DFT results

TiIrO4 in Cmmm, In substituting for Ir, 1 in 4
functional: DFT-PBEsol
average DOS within approximately ±0.4 eV of the Fermi level: 0.367 states/eV per atom

La₅Sb₃ in P6₃/mcm, #193, neutral H interstitial, 32-atom simulation cell
functional: DFT-PBE
average DOS within approximately ±0.4 eV of the Fermi level: 0.885 states/eV per atom

CoPd₂Ni in P4/mmm, #123
functional: DFT-PBE
average DOS within approximately ±0.4 eV of the Fermi level: 1.420 states/eV per atom
spin polarization around the Fermi energy: -74.91 %
largest single-site spin moment (m_max): 2.068 μB

fluorite-type cobalt disilicide, Cu at the Co position, sublattice concentration 1/8
functional: DFT-PBE
average DOS within approximately ±0.4 eV of the Fermi level: 0.290 states/eV per atom

TaW₆Mo in P2/m, #10, neutral Mo-on-Ta antisite, 32-atom simulation cell
functional: DFT (LDA)
average DOS within approximately ±0.4 eV of the Fermi level: 0.458 states/eV per atom

HfWN₂ in P6̄m2, #187, neutral N monovacancy (next to 2 Hf and 3 W), 32-atom simulation cell
functional: DFT-PBE
average DOS within approximately ±0.4 eV of the Fermi level: 0.425 states/eV per atom

HfTaNbC₃ in P3m1, #156, neutral Nb monovacancy, 24-atom simulation cell
functional: DFT-PBE
average DOS within approximately ±0.4 eV of the Fermi level: 0.258 states/eV per atom

Ti₃AlC in R3̄m, #166, P at the C position, sublattice concentration 1/7
functional: DFT (r2SCAN)
average DOS within approximately ±0.4 eV of the Fermi level: 0.695 states/eV per atom